DFT results

- the transition state of the gas-phase protolysis NiCp2 + N2H4 → Ni(NH2NH)Cp + CpH, singlet path: ωB97X-D3(BJ) absolute value of the imaginary frequency 1038 cm-1, Σq_Hirshfeld (atoms of reactant 1) 0.00 e
- bare Mo(110), MoO2Cl2 adsorbed on a full inhibitor layer of HCOOH (bound by HCOOH → CHO2* + ½ H2; 7.2 per nm²), less one molecule per cell,, 1.54 nm² cell: transition-state theory on r2SCAN+rVV10 (remark: not checked against measurements; with estimated vibrations) activation energy for molecular desorption from the Arrhenius equation at 400 °C 2.12 eV, log10 A (s⁻¹), molecular desorption, 400 °C 18.2, decadic logarithm of the molecular desorption rate constant in s⁻¹ at 250 °C -2.3, decadic logarithm of the molecular desorption rate constant in s⁻¹ at 400 °C 2.3, decadic logarithm of the molecular desorption rate constant in s⁻¹ at 550 °C 5.2
- the gas-phase reaction SiMe2Cl2 + HF → SiMe2FCl + HCl: transition-state theory on CCSD(T)//PBE0-D3(BJ) (remark: not checked against measurements; the barrier from the reactants' complex may be much higher) log10(k_obs/s⁻¹) under pseudo-first-order conditions, 100 Pa co-reactant, 200 °C -10.5, log10(k_obs/s⁻¹) under pseudo-first-order conditions, 100 Pa co-reactant, 300 °C -8.2, log10(k_obs/s⁻¹) under pseudo-first-order conditions, 100 Pa co-reactant, 400 °C -6.6
- HfO2 (polar orthorhombic Pca2₁) doped with Bi on 12.5% of the cation sublattice and charge-balanced by vacancies on 3.12% of O sites, at zero stress, single quasirandom Hf28Bi4O62 supercell without domain walls, tensor axes: 1 long axis, 3 along P (P = 0 in fluorite): LDA (remark: not checked against measurements) d33 -4.1 pm/V, d31 -4.6 pm/V, d32 -4.9 pm/V, d15 -16.9 pm/V, d24 8.0 pm/V, effective piezoelectric coefficient d33,f of a clamped film along c -6.88 pm/V